formula & symmetry & system & method & remark & result \\
\hline
C & Fd-3m & Mg on C's site next to O on C's site, in its lowest form at each charge & DD-r2SCAN & - & relaxation volume (charge -2, Fermi level at the valence band top) 12.4 Å³; relaxation volume (charge -2, Fermi level at the conduction band bottom) 10.7 Å³; slope of the formation energy with tensile biaxial strain in the (001) plane (charge -2, Fermi level at the valence band top, minimum over orientations) -781 meV/%; slope of the formation energy with tensile biaxial strain in the (001) plane (charge -2, Fermi level at the valence band top, maximum over orientations) -384 meV/%; slope of the formation energy with tensile strain under uniaxial stress along [110] (charge -2, Fermi level at the valence band top, minimum over orientations) -472 meV/%; slope of the formation energy with tensile strain under uniaxial stress along [110] (charge -2, Fermi level at the valence band top, maximum over orientations) -151 meV/% \\
amorphous gallium zinc oxide with an atomic Ga:Zn ratio of 1:1 & - & Zn atom (bonded to 4 O at 1.91 to 2.11 Å), defect-free, quenched sample 5 & DFT (r2SCAN) & such values missed their lab check; a learned potential made the glass & quadrupole coupling C_Q of ⁶⁷Zn 33.3 MHz; field-gradient asymmetry η 0.46 \\
transition state of the gas-phase oxidative addition Pt(acac)2 + CH4 → PtH(acac)2(CH3) & - & singlet path, step 2 of 2; acac: acetylacetonate & ωB97X-D3(BJ) & - & C-H distance (bond that the reaction breaks) 1.40 Å; C-H Mayer bond order (bond that the reaction breaks) 0.44; Pt-C distance (bond that the reaction forms) 2.14 Å; Pt-C Mayer bond order (bond that the reaction forms) 0.62; Pt-H distance (bond that the reaction forms) 1.59 Å; Pt-H Mayer bond order (bond that the reaction forms) 0.60 \\
reaction Ir(MeCp)(chd)* + O* → Ir(cyclo[C(CH2)CHCHCHCH])(chd)* + OH* on Ir(211) precovered with 7.7 O per nm² & - & 1.82 nm² cell, chd: 1,3-cyclohexadiene & rev-vdW-DF2 & this method missed its lab check on clean surfaces' barriers; the barrier may be too low, as DFT didn't follow the whole path; it binds differently on the clean surface; the clean surface's cell may differ in width & energy of the transition state less that on the clean surface, both relative to the gas 2.46 eV \\
bixbyite In2O3 & No. 206 & Tc on the In site, charge +1, spin 3/2, on the In site with 6 O at a mean 2.18 Å, about S6 symmetry, nucleus: In with 6 O at 2.12 to 2.22 Å, 3.84 Å from the atom with the most spin, mean of 6 alike & r2SCAN on HSE06 geometries & the isotropic part lacks core polarization & isotropic ¹¹⁵In hyperfine coupling a 17.8 MHz; axial ¹¹⁵In hyperfine coupling b (A∥ = a + 2b) 0.73 MHz \\
TiCpCl3 adsorbed on Si/Ti-terminated C54-TiSi2(131) (axes a < b < c) & - & - & rev-vdW-DF2 & some starts fell apart, so it may be short-lived & zero-point energy change on adsorption 0.01 eV; net Bader charge on the adsorbate -0.77 e; work function change on adsorption (one adsorbate per 1.11 nm²) -0.11 eV; highest harmonic wavenumber of the adsorbate 3164 cm-1 \\
bare Cu(111) & - & N atom (bonded to H and 2 C, and to Cu of the surface) of intact adsorbed HNEtMe, coverage 1.14 per nm² & PBEsol ΔSCF on r2SCAN+rVV10 geometries & not checked against measurements & core-level N 1s binding-energy shift (relative to N bonded to H and 2 C in gaseous HNEtMe, after adding the adsorbate-free surface's work function) -0.13 eV \\
protonolysis reaction RhClI2(g) + HI(g) → RhI3(g) + HCl(g) & - & - & PW6B95-D3(BJ)//ωB97X-D3(BJ) & the same calculation in ωB97M-V missed its lab check on activation energies; a ground state's spin is unsure & activation enthalpy at 298 K (from separated reactants, singlet path) -41.0 kJ/mol \\
hydroxylated monoclinic ZrO2(-111), with 4.5 bridging OH per nm² & - & surface Zr atom (bonded to 6 O, and to N of the adsorbate; 1.4 Å below the adsorbate-free surface's top heavy atom; one of 2 alike) beside intact adsorbed Hf(NEtMe)4, coverage 0.75 per nm² & r2SCAN ΔSCF on r2SCAN+rVV10 geometries & its lab check passed, but had no case like this; at best metastable, as a reacted form is lower; a bond of the surface opens; less sure for a transition metal in a compound & core-level Zr 3d5/2 binding-energy shift (relative to the substrate's own line) -0.02 eV; initial-state part of the Zr 3d5/2 shift (relative to the substrate's own line) 0.06 eV; final-state (screening) part of the Zr 3d5/2 shift (relative to the substrate's own line) -0.08 eV \\
corundum (Al2O3) & - & N on the O site paired with Y on the Al site, charge 0, spin 1/2, about C1 symmetry, nucleus: Y with 5 O at 2.06 to 2.28 Å and 1 N at 2.31 Å, part of the defect, 2.31 Å from the atom with the most spin & hybrid DFT (HSE06) & the isotropic part lacks core polarization & isotropic ⁸⁹Y hyperfine coupling a -30.5 MHz; axial ⁸⁹Y hyperfine coupling b (A∥ = a + 2b) -7.08 MHz \\
In-Ga-Zn oxide (amorphous, 4:1:1 metal atomic ratio) & - & In atom (bonded to 4 O; to 5 O without the defect; 2.51 Å from the defect) at an O vacancy holding one H (charge +1; as H on metal; the missing O was bonded to 4 In; nearest metals In at 2.1 Å, In at 2.3 Å, In at 2.5 Å, In at 2.6 Å and Ga at 3.3 Å) & DFT (r2SCAN) & not checked against measurements; a learned potential made the glass; without the cell's charged background, about 0.2 eV higher per unit of positive charge; with the core hole its sign may differ & initial-state In 1s binding-energy shift (relative to its element's mean in the defect-free film) 0.71 eV; initial-state In 1s binding-energy shift (relative to the same atom without the defect) 0.46 eV \\
BN & No. 216 & Si on the B site paired with Si on the B site, charge +1, spin 1/2, about C2v symmetry, nucleus: N with 4 B at 1.57 to 1.59 Å, 2.98 Å from the atom with the most spin, mean of 2 alike & PBEsol on HSE06 geometries & - & isotropic ¹⁴N hyperfine coupling a 12.4 MHz; axial ¹⁴N hyperfine coupling b (A∥ = a + 2b) 0.18 MHz; quadrupole coupling eQVzz/h of ¹⁴N 0.31 MHz; net spin on the atom (in its Voronoi cell) 0.004 electrons \\